Computed values

Co$_{2}$Fe$_{6}$VO$_{20}$P$_{3}$ in Pm, no. 6 | a test of r²SCAN+U's magnetic order (no splitting calculated) (remark: not an altermagnet) | mean AM spin splitting at the HSE06 level 0.000 eV